Calculated properties

formula, system, functional, remark, "infrared intensity (per cell, field normal to the surface) [km/mol]"
α-cristobalite SiO2(101) with 4.9 single silanols per nm², "band of the torsion of OH bonded to Si (one mode per cell) at the reacting site before the step O-MoCl4* + BEt3 → O-MoEtCl3* + BEt2Cl (earlier: MoCl5 binds at O-H and loses Cl as HCl), 1.6 nm² cell", PBEsol, not checked against measurements, 0.2